DFT results

Task: estimate the DFT-r2SCAN result for La31Sb (space group Pm-3m).
Answer: E_f -0.07 eV/atom

Task: estimate the DFT-r2SCAN result for V4SiC2 (space group P6_3/mmc, No. 194).
Answer: E_f -0.58 eV/atom

Q: What does vdW-DF3-opt2 give for lead telluride (PbTe2) (space group P-3m1, No. 164)?
A: The E_f is -0.07 eV/atom.

Q: What does DFT-r2SCAN give for Rb2Pd3S4 (space group Fddd)?
A: The E_f is -0.86 eV/atom.

Q: What does r2SCAN+rVV10 give for barium calcium germanide (Ba3CaGe2) (space group Ibam, No. 72)?
A: The E_f is -0.65 eV/atom.

Task: estimate the r2SCAN+rVV10 result for NbSe2Cl2 (space group P-1, No. 2).
Answer: E_f -1.17 eV/atom

Task: estimate the DFT-r2SCAN result for Cu2CdSiSe4 (space group I-42m, No. 121).
Answer: E_f -0.47 eV/atom

Q: What does DFT-r2SCAN give for CaMo6S8 (space group R-3)?
A: The E_f is -1.03 eV/atom.